First-principles data

SevenNet-0 (machine-learned potential) run on Al2CrNb3C2 in P3m1 (remark: without LO-TO splitting) finished: highest Γ-point phonon frequency = 611 1/cm
MACE-MPA-0 (machine-learned potential) run on Ag5CrP in P4/mmm (remark: not the ground state; without LO-TO splitting) finished: highest Γ-point phonon frequency = 199 1/cm
PBEsol run on BeHg4Se3S2 in Imm2 (remark: without LO-TO splitting) finished: highest Γ-point phonon frequency = 454 1/cm
SevenNet-0 (machine-learned potential) run on Y3Co7Pd2 in R-3m (remark: without LO-TO splitting) finished: highest Γ-point phonon frequency = 253 1/cm
PBEsol run on UAs in P63/mmc (remark: without LO-TO splitting) finished: highest Γ-point phonon frequency = 200 1/cm
r²SCAN run on Ge7Si in P-4m2, +1% uniaxial strain along [100] (remark: without LO-TO splitting) finished: highest Γ-point phonon frequency = 397 1/cm
MACE-MPA-0 (machine-learned potential) run on GaIn6As7 in R3 (remark: without LO-TO splitting) finished: highest Γ-point phonon frequency = 226 1/cm
PBEsol run on ZnRh4Sc2Ge in R-3m (remark: without LO-TO splitting) finished: highest Γ-point phonon frequency = 275 1/cm
HSE06 run on LiNCO in R3m (remark: without LO-TO splitting) finished: highest Γ-point phonon frequency = 2317 1/cm
r2SCAN+D3(BJ) run on C22H12N2O2S in P-1, at 2 GPa (remark: without LO-TO splitting) finished: highest Γ-point phonon frequency = 3280 1/cm
PET-MAD-S 1.6+D3(BJ) (machine-learned potential) run on Ga7NP6 in I-4m2 (remark: without LO-TO splitting) finished: highest Γ-point phonon frequency = 506 1/cm
SevenNet-l3i5 (machine-learned potential) run on ordered Cd0.2Zn0.8Se0.2Te0.8 in Cm (remark: without LO-TO splitting) finished: highest Γ-point phonon frequency = 193 1/cm
PBEsol run on Al5Mo in R32 (remark: without LO-TO splitting) finished: highest Γ-point phonon frequency = 405 1/cm
PBEsol run on PbZn4S3Se2 in R3m (remark: without LO-TO splitting) finished: highest Γ-point phonon frequency = 331 1/cm
SevenNet-0 (machine-learned potential) run on CoCuSn6 in R-3 (remark: without LO-TO splitting) finished: highest Γ-point phonon frequency = 201 1/cm
PET-MAD-S 1.6 (machine-learned potential) run on SbAlPAs in I41md (remark: without LO-TO splitting) finished: highest Γ-point phonon frequency = 259 1/cm
PBEsol run on Cu2Ag2Pd3 in C2/m (remark: without LO-TO splitting) finished: highest Γ-point phonon frequency = 216 1/cm
EAM (force field) run on Co9Fe7 in I4/mmm (remark: without LO-TO splitting) finished: highest Γ-point phonon frequency = 303 1/cm
PET-OMat-S (machine-learned potential) run on In2B2N3P in Imm2 (remark: without LO-TO splitting) finished: highest Γ-point phonon frequency = 1327 1/cm
PET-OMat-S (machine-learned potential) run on Ti3Te4 in R-3 (remark: without LO-TO splitting) finished: highest Γ-point phonon frequency = 264 1/cm
LDA run on BiInTlH in P3m1 (remark: without LO-TO splitting) finished: highest Γ-point phonon frequency = 1340 1/cm
MACE-MPA-0 (machine-learned potential) run on CoCu2Mo in Cmcm (remark: without LO-TO splitting) finished: highest Γ-point phonon frequency = 242 1/cm
PBEsol run on ZnMnSrAs in P4/nmm (remark: without LO-TO splitting) finished: highest Γ-point phonon frequency = 312 1/cm
SevenNet-l3i5 (machine-learned potential) run on AuCaAs in P63mc (remark: without LO-TO splitting) finished: highest Γ-point phonon frequency = 163 1/cm